Calculations on Be replacing Ge in copper germanium telluride (Cu2GeTe3) (Cm, #8) (on 1 of 5 sublattice sites) with HSE06 hybrid DFT (remark: doubtful: it includes the strain energy of another functional's geometry) yield a substitution energy of -0.19 eV.
With r2SCAN meta-GGA, we obtain for K3NaFeCl6 (R-3c, #167) a lattice constant a of 12.02 Å and a lattice constant c of 13.71 Å. In the lab, it shows a = 11.98, c = 13.84 Å (rinneite).